Computed values

ordered inverse spinel manganese orthotitanate, temperature: 300, grain: 50, mass of: Mn, mass: 24.0 by Boltzmann equation in r2SCAN+U, with Mn's mass set to 24 => mean width of the phonons, as a share of their frequency, at 300 K by the Boltzmann equation in r2SCAN+U, with one element's mass changed 2.74 %, share of the lattice thermal conductivity that is tunnelling between modes at 300 K by the Boltzmann equation in r2SCAN+U, with one element's mass changed 10.66 %, share of the heat-carrying phonons' scattering that is by four-phonon collisions at 300 K by the Boltzmann equation in r2SCAN+U, with one element's mass changed 5.2 %, free path beyond which half of the heat is carried at 300 K by the Boltzmann equation in r2SCAN+U, with one element's mass changed 82.5 nm